Compound  System  Method  Remark  Nuclear quadrupole coupling constant C_Q of ⁷¹Ga [MHz]
low-density amorphous InGaZnO$_{4}$ (5.53 g/cm³)  Ga atom (bonded to 4 O; 3.13 Å from the defect) at an O vacancy holding two H (charge 0; as two H on metals; the missing O was bonded to 3 In and 1 Ga; nearest metals Ga at 1.9 Å, In at 2.3 Å, In at 2.4 Å, In at 2.8 Å and In at 3.6 Å)  HSE06 on r²SCAN geometries  such values missed their lab check; a learned potential made the glass; includes a lasting rearrangement of the glass  -14.8